DFT results

α-cristobalite SiO2(101) with 2.4 -OSi(CH3)3 nm⁻² and 2.4 OH nm⁻², etch step (*O)Si(CH3)3 + HCl(g) → (*O)SiCl(CH3)2 + CH4(g) (HCl replacing CH3), 1.63 nm² cell by transition-state theory on r2SCAN+rVV10 (remark: this method missed its lab check on barriers) → log10 of the rate of passing over the activation barrier in s⁻¹ per available site, gas reactant at 1 Torr, 25 °C -20.4, log10 of the rate of passing over the activation barrier in s⁻¹ per available site, gas reactant at 1 Torr, 250 °C -10.7, log10 of the rate of passing over the activation barrier in s⁻¹ per available site, gas reactant at 1 Torr, 600 °C -5.4, log10 k (k in s⁻¹) at 25 °C, starting from the adsorbed state -18.2, log10 k (k in s⁻¹) at 250 °C, starting from the adsorbed state -5.2, log10 k (k in s⁻¹) at 600 °C, starting from the adsorbed state 1.7
Si dangling bond (backed by three Si) with added F near the interface of SiO2 on Si(001) (model 3), 0.9 Å into the Si from interface 2 by r²SCAN (remark: one site in one model; shallow levels aren't counted; a lower structure may be missing) → stable charge state throughout the Si band gap 0.00 e
gas-phase reaction cyclo[C(CH(CH3)2)CH2CH2C(CH3)CHCH] → cyclo[C(CH(CH3)2)CHCH2C(CH3)CHCH] + H by a collision-limit estimate on r2SCAN-D4//PBE0-D3(BJ) with Lindemann falloff (remark: not checked against measurements) → upper-limit log10 k (k in s⁻¹) at 300 °C with 100 Pa of N2 as bath gas -9.6
monoclinic HfO2 (P21/c), Ag dopant on a Hf site, net spin 0 μB at charge +1 and 1 μB at charge 0 by HSE (remark: one charge is never the lowest (negative U); the carrier changes its orbital on the way; one vibration describes it poorly; from an extrapolated curve; such barriers missed their lab check, and real ones can be far lower) → classical barrier for electron capture at charge state +1 (configuration-coordinate diagram) 0.05 eV
fcc Ir, Mo at a substitutional site by RPBE (remark: the same calculation in PBEsol missed its lab check) → principal value of the isotropic elastic dipole tensor, P (positive = expansive) 1.8 eV
C (Fd-3m), O on C's site next to a vacancy of C, charge -2, spin 1, about Cs symmetry by HSE (remark: such values missed their lab check; not corrected for spin contamination) → spin-spin contribution to the zero-field splitting D 3348 MHz, magnitude of the zero-field splitting parameter E (spin-spin contribution only) 219 MHz
zinc blende AlP (F-43m), Ti dopant on an Al site, charge +1, no free-carrier scattering, 1e20 defects/cm³, 300 K, relaxation-time approximation by r2SCAN + T-matrix and Boltzmann transport (remark: this method missed its lab check on dopants that give free carriers; the defect's scattering is probably a little low) → frequency up to which the spectral thermal conductivity integrates to 50% of κ_lat 2.4 THz, phonon mean free path at 50% cumulative thermal conductivity 240 nm
monoclinic ZrO2(-111) hydroxylated to 4.5 bridged OH groups/nm², surface Zr atom (bonded to 6 O, and to O of the adsorbate; 1.7 Å below the adsorbate-free surface's top heavy atom) beside reacted BuPO3H2 (split into C4H10O3P (on Zr) and H (on O)), coverage 0.75 per nm² by r2SCAN on r2SCAN+rVV10 geometries (remark: other products may be lower) → net Bader charge of the zirconium atom in the ground state 2.67 e, final-state partial charge on Zr from Bader analysis, including the charge of the core hole 2.72 e
electron-attachment-induced cleavage of vapor-phase GaCl(OH)2 into neutral Ga(OH)2 and the atomic chlorine anion by PBE0-D3(BJ)//ωB97X-D3(BJ) (remark: not checked against measurements) → thermodynamic threshold (T = 0 K) 0.69 eV
gaseous TaCl2Br3, name: tribromodichlorotantalum by binary-encounter-Bethe (BEB) theory on Hartree-Fock orbitals with an ωB97M-V threshold (remark: not checked against measurements; Hartree-Fock's electronic state may differ from DFT's) → total ionisation cross section σ_ion for 12 eV electrons 0.368 Å², total ionisation cross section σ_ion for 15 eV electrons 2.74 Å², total ionisation cross section σ_ion for 20 eV electrons 8.23 Å², total ionisation cross section σ_ion for 30 eV electrons 14.9 Å², total ionisation cross section σ_ion for 50 eV electrons 19.9 Å², total ionisation cross section σ_ion for 70 eV electrons 20.6 Å²
amorphous InGaZnO4 of low density (4.75 g/cm³), O atom (neighbours In at 2.07 Å (which has 5 O), In at 2.15 Å (6 O), In at 2.17 Å (4 O), In at 2.27 Å (6 O); 2.79 Å from the defect) at an O vacancy (charge +1; the missing O was bonded to 3 In; nearest metals In at 2.0 Å, In at 2.2 Å, In at 2.3 Å, Ga at 3.3 Å and Ga at 3.7 Å) by r²SCAN (remark: a learned potential made the glass; this form is never the stable one in HSE06) → spin-up minus spin-down s-electron count in the atomic PAW sphere 0.009 electrons, l = 1 projected spin population in the atom's PAW augmentation sphere 0.078 electrons
Ir on Ni's site in amorphous Ni60Nb40, mean over sites by r²SCAN (remark: a learned potential made the glass) → QB(Ir) -1.37 e, atoms-in-molecules (AIM) volume of Ir 19.6 Å3, magnetic moment of Ir 0.0 μ_B, distance between Ir and the closest atom 2.44 Å